HSE gives silver hexathiohypodiphosphate (C2/m, #12) a computed least direct gap of 2.83 eV.